{"formula": "ScGaAl₂N₄ (scandium gallium aluminum nitride)", "sg": "Cmmm", "xc": "PBEsol", "hole effective mass (harmonic mean over directions) [m_0]": 0.591, "Hill-averaged shear modulus G_H [GPa]": 155.6, "aggregate Young's modulus Y (VRH) [GPa]": 383.5, "ν_VRH": 0.233, "polycrystalline longitudinal sound velocity [km s⁻¹]": 9.475}
{"formula": "Be2Zn4S2TeSe3", "sg": "C2", "xc": "LDA", "hole effective mass (harmonic mean over directions) [m_0]": 0.302}
{"formula": "Ba₂Bi₂S₅ (barium bismuth sulfide)", "sg": "C2/m", "xc": "r²SCAN+D3(BJ)-ATM", "hole effective mass (harmonic mean over directions) [m_0]": 0.366}
{"formula": "Ca₂Mg₂Se₃S", "sg": "Amm2", "xc": "r2SCAN", "hole effective mass (harmonic mean over directions) [m_0]": 0.459, "ω_max(Γ) of the simulation cell [cm⁻¹]": 355.8}
{"formula": "K₃Cu₂AgC₆ (potassium copper silver carbide)", "sg": "C2/m", "xc": "PBEsol", "remark": "doubtful: it relaxed to a cell whose proportions differ from the given one's by over 8%", "hole effective mass (harmonic mean over directions) [m_0]": 1.076, "Hill-averaged shear modulus G_H [GPa]": 17.22, "aggregate Young's modulus Y (VRH) [GPa]": 44.34, "ω_max(Γ) of the simulation cell [cm⁻¹]": 1965, "E_mix (ref. KCuC₂ and KAgC₂, both P4/mmm) [meV per atom]": 0.921, "ν_VRH": 0.287}
{"formula": "Mo₃Te₅Se", "sg": "R3", "xc": "rVV10", "remark": "doubtful: the gap is so narrow that the bands may be inverted", "hole effective mass (harmonic mean over directions) [m_0]": 0.548}
{"formula": "MgHfF₆ (magnesium hafnium fluoride)", "sg": "Fm3̄m", "xc": "MGGAC", "remark": "doubtful", "hole effective mass (harmonic mean over directions) [m_0]": 3.365}
{"formula": "Ba₃Sc₂ZrS₅O₄", "sg": "P1", "xc": "r2SCAN", "hole effective mass (harmonic mean over directions) [m_0]": 0.901, "ω_max(Γ) of the simulation cell [cm⁻¹]": 675.0}
{"formula": "GaAlSe₃ (gallium aluminum selenide)", "sg": "Cc", "xc": "SCAN+rVV10", "remark": "doubtful", "hole effective mass (harmonic mean over directions) [m_0]": 0.640}
{"formula": "CsCuC₂ (cesium copper carbide)", "sg": "P4/mmm", "xc": "rev-vdW-DF2", "remark": "doubtful", "hole effective mass (harmonic mean over directions) [m_0]": 0.970}
{"formula": "BaSrZnB₂O₆", "sg": "Cm", "xc": "r²SCAN+D3(BJ)", "hole effective mass (harmonic mean over directions) [m_0]": 1.267}
{"formula": "Al₄P₂AsSb", "sg": "R3m", "xc": "AK13", "hole effective mass (harmonic mean over directions) [m_0]": 0.344}